DFT results

crystal	symmetry	system	theory	remark	result
beta-InSe	-	Sb_Se defect, sublattice concentration 1/16	optB88-vdW	doubtful: the moment doesn't fit the electron count, so bands are partly filled on this k-mesh	total spin magnetic moment of the cell 0.578 μB; largest single-site spin moment (m_max) 0.121 μB
CdZn2S2Se	P3m1, No. 156	In_Zn defect (next to 3 S and 1 Se), sublattice concentration 1/8	DFT (PBE)	doubtful	total spin magnetic moment of the cell 0.096 μB; largest single-site spin moment (m_max) 0.032 μB
Cd2Cl3Br	P3m1	O substituting for Br, 1 in 4	r2SCAN+D3(BJ)	-	total spin magnetic moment of the cell 1 μB; largest single-site spin moment (m_max) 0.855 μB
Sc4YN5	C2/m, No. 12	C_N defect (next to 4 Sc and 2 Y), 6.67% C-doped	r2SCAN+D3(BJ)-ATM	doubtful: the cell isn't fully relaxed	total spin magnetic moment of the cell 0.637 μB; largest single-site spin moment (m_max) 0.273 μB
H2CuSO5	P-1, No. 2	N_O defect (site 2 of 5), 10% N-doped	LDA+U	-	total spin magnetic moment of the cell 1 μB; largest single-site spin moment (m_max) 0.741 μB
ordered Mg0.25Zn0.75O	P3m1, No. 156	N_O defect (site 4 of 4), sublattice concentration 1/16	DFT (PBEsol)	doubtful: the moment doesn't fit the electron count, so bands are partly filled on this k-mesh	total spin magnetic moment of the cell 0.750 μB; largest single-site spin moment (m_max) 0.271 μB
HfO2	P4_2/nmc, No. 137	neutral Vac_Hf defect, supercell size: 24 atoms	DFT (PBE)	-	total spin magnetic moment of the cell 4 μB; largest single-site spin moment (m_max) 0.568 μB
PbCdI4	P3m1, No. 156	In_Cd defect, sublattice concentration 1/4	PBE+D3(BJ)	doubtful: the moment doesn't fit the electron count, so bands are partly filled on this k-mesh	total spin magnetic moment of the cell 0.556 μB; largest single-site spin moment (m_max) 0.164 μB
ScAlO3	R3c	neutral Al vacancy, 40-atom cell	DFT (PBE)	-	total spin magnetic moment of the cell 2.999 μB; largest single-site spin moment (m_max) 0.383 μB
MgSe2O5	Pbcn, No. 60	In_Se defect, sublattice concentration 1/8	DFT (PBEsol)	-	total spin magnetic moment of the cell 0.999 μB; largest single-site spin moment (m_max) 0.225 μB
Y3Sc2AlN6	P3m1, No. 156	Pb_Sc defect (site 2 of 2), sublattice concentration 1/6	DFT (PBE)	doubtful: the moment doesn't fit the electron count, so bands are partly filled on this k-mesh	total spin magnetic moment of the cell 0.502 μB; largest single-site spin moment (m_max) 0.111 μB
LiCrSSe	R3m, No. 160	neutral Vac_S defect, supercell size: 28 atoms	RPBE	-	total spin magnetic moment of the cell 23 μB; largest single-site spin moment (m_max) 3.403 μB
ordered Mg0.25Zn0.75S	P3m1, No. 156	As_S defect (site 2 of 4), 6.25% As-doped	DFT (PBEsol)	doubtful: the moment doesn't fit the electron count, so bands are partly filled on this k-mesh	total spin magnetic moment of the cell 0.557 μB; largest single-site spin moment (m_max) 0.143 μB
SiC2N4	Pn-3m, No. 224	Al_C defect, sublattice concentration 1/8	RPBE	-	total spin magnetic moment of the cell 0.946 μB; largest single-site spin moment (m_max) 0.315 μB
Cu2GaAlO4	C2/m	neutral Cu vacancy, under +2.4% of biaxial strain in the (10-10) plane, 32-atom cell	AM05	doubtful	total spin magnetic moment of the cell 0.000 μB; largest single-site spin moment (m_max) 0.001 μB
MgSnN2	R3m, No. 160	neutral Mg_Sn defect, supercell size: 64 atoms	DFT-LDA	-	total spin magnetic moment of the cell 1.974 μB; largest single-site spin moment (m_max) 0.507 μB
Ge3SiO8	C2	Sb substituting for Ge (site 2 of 2), 1 in 6	PBEsol+D3(BJ)	-	total spin magnetic moment of the cell 1 μB; largest single-site spin moment (m_max) 0.213 μB
CdZn4S4Se	Imm2	neutral Zn vacancy (site 4 of 4), 30-atom cell	DFT (PBEsol)	doubtful: the moment doesn't fit the electron count, so bands are partly filled on this k-mesh	total spin magnetic moment of the cell 0.614 μB; largest single-site spin moment (m_max) 0.094 μB
HfSnO4	Pmma, No. 51	N_O defect (next to 1 Hf and 1 Sn), 6.25% N-doped	DFT (PBEsol)	-	total spin magnetic moment of the cell 1 μB; largest single-site spin moment (m_max) 0.637 μB
In3Ga2AlAs6	P3m1, No. 156	neutral Vac_In defect (site 3 of 3), supercell size: 36 atoms	DFT (PBE)	doubtful	total spin magnetic moment of the cell 0.000 μB; largest single-site spin moment (m_max) 0.000 μB
rutile GeO2	P42/mnm	Ag substituting for Ge, under -2% of biaxial strain in the (001) plane, 1 in 8	DFT (PBE)	doubtful: the moment doesn't fit the electron count, so bands are partly filled on this k-mesh	total spin magnetic moment of the cell 0.500 μB; largest single-site spin moment (m_max) 0.184 μB
orthorhombic NaH2N	-	neutral N_i defect, supercell size: 32 atoms	PBE+D3(BJ)	-	total spin magnetic moment of the cell 1 μB; largest single-site spin moment (m_max) 0.434 μB
A-type La2O3	-	F_O defect (6-fold site), +1% biaxial strain in the (0001) plane, 1/18 doping	DFT-LDA	doubtful	total spin magnetic moment of the cell 0.000 μB; largest single-site spin moment (m_max) 0.000 μB
HfZrSi2O8	I-4m2, No. 119	N_O defect (site 1 of 2), 12.5% N-doped	DFT (PBE)	-	total spin magnetic moment of the cell 1 μB
CoGa2O4	Fd-3m, No. 227	neutral Vac_Ga defect, supercell size: 28 atoms	r2SCAN meta-GGA	doubtful	total spin magnetic moment of the cell 0.019 μB; largest single-site spin moment (m_max) 2.919 μB
Mg2GeSiO6	R3, No. 146	Cu_Mg defect (site 2 of 2), sublattice concentration 1/8	DFT-LDA	-	total spin magnetic moment of the cell 0.999 μB; largest single-site spin moment (m_max) 0.610 μB
Sn2SeO3	R-3m, No. 166	As_Se defect, sublattice concentration 1/4	LAK	-	total spin magnetic moment of the cell 1 μB; largest single-site spin moment (m_max) 0.336 μB
willemite-II Si3N4	-	O_N defect, sublattice concentration 1/16	RPBE	doubtful	total spin magnetic moment of the cell 0.311 μB; largest single-site spin moment (m_max) 0.032 μB
BaCuB2O5	C2, No. 5	neutral Vac_O defect (site 1 of 3), supercell size: 27 atoms	optB88-vdW	-	total spin magnetic moment of the cell 3 μB; largest single-site spin moment (m_max) 0.539 μB
GeSi2N4	I-42d, No. 122	neutral Vac_N defect, supercell size: 28 atoms	DFT-LDA	doubtful: the moment doesn't fit the electron count, so bands are partly filled on this k-mesh	total spin magnetic moment of the cell 0.546 μB; largest single-site spin moment (m_max) 0.173 μB
Zn2NCl	P3m1, No. 156	neutral Vac_Cl defect, 36-atom supercell, +2% in-plane biaxial strain, (0001)-oriented in the ordered crystal's frame	DFT-LDA	doubtful	total spin magnetic moment of the cell 0.000 μB; largest single-site spin moment (m_max) 0.000 μB
MoSn2	P6_222, No. 180	neutral Vac_Sn defect, supercell size: 27 atoms	DFT (PBEsol)	doubtful	total spin magnetic moment of the cell 0.326 μB; largest single-site spin moment (m_max) 0.079 μB